At the RPBE on rescaled rev-vdW-DF2 geometries level, Ti in place of one Si atom 4.9 Å below the Ni/Si-terminated NiSi(111) surface (axes b < a < c) (remark: the same calculation in rev-vdW-DF2 missed its lab check on pure metals) shows a ΔE_sub (Ti from Ti(s), Si to Si(s)) of 0.50 eV.
At the rev-vdW-DF2 level, Ta in place of one Si atom 0.6 Å below the Si-terminated hexagonal MoSi2(10-11) surface (remark: this method missed its lab check on pure metals) shows a ΔE_sub (Ta from Ta(s), Si to Si(s)) of 1.08 eV and a segregation energy ΔE_seg referenced to a like site 4.5 Å beneath the surface (negative values favour this site) of -0.61 eV.
According to rev-vdW-DF2, a substitutional Al atom in the top layer of Rh(111) (remark: this method missed its lab check on pure metals) has a ΔE_sub (Al from Al(s), Rh to Rh(s)) of -2.09 eV and a segregation energy ΔE_seg referenced to a like site 4.3 Å beneath the surface (negative values favour this site) of -0.43 eV.
According to r²SCAN+rVV10 on rescaled rev-vdW-DF2 geometries, C substituting for one Si atom at a depth of 3.1 Å in Si-terminated C54 TiSi2(111) (axes a < b < c, C relaxes off the site) (remark: the same calculation in rev-vdW-DF2 missed its lab check on pure metals; the clean surface is partly reconstructed) has a substitutional incorporation energy (C supplied by gaseous CH4 minus 2 H2, displaced Si going to crystalline Si) of 3.75 eV and a segregation energy ΔE_seg referenced to a like site 4.4 Å beneath the surface (negative values favour this site) of -0.27 eV.
At the RPBE on rescaled rev-vdW-DF2 geometries level, N in place of one Ir atom 0.7 Å below the stepped Ir(211) surface (N relaxes off the site) (remark: the same calculation in rev-vdW-DF2 missed its lab check on pure metals; metastable, as the impurity lies over 1 eV lower away from the site) shows a substitution energy E_sub with NH3 gas minus 3/2 H2 as the N reservoir and solid Ir as the Ir reservoir of 2.65 eV and a segregation energy ΔE_seg referenced to a like site 4.6 Å beneath the surface (negative values favour this site) of -2.10 eV.
According to BEEF-vdW on rescaled rev-vdW-DF2 geometries, a single platinum solute atom on a substitutional site 1.4 Å below the (100) surface of molybdenum (remark: the same calculation in rev-vdW-DF2 missed its lab check on pure metals) has a ΔE_sub (Pt from Pt(s), Mo to Mo(s)) of 0.09 eV and a segregation energy ΔE_seg referenced to a like site 4.6 Å beneath the surface (negative values favour this site) of -0.14 eV.
At the RPBE on rescaled rev-vdW-DF2 geometries level, a single nitrogen solute atom on a substitutional site 0.3 Å below the (10-11) surface of ruthenium (N relaxes off the site) (remark: the same calculation in rev-vdW-DF2 missed its lab check on pure metals) shows a substitution energy E_sub with NH3 gas minus 3/2 H2 as the N reservoir and solid Ru as the Ru reservoir of 1.46 eV and a segregation energy ΔE_seg referenced to a like site 4.4 Å beneath the surface (negative values favour this site) of -2.83 eV.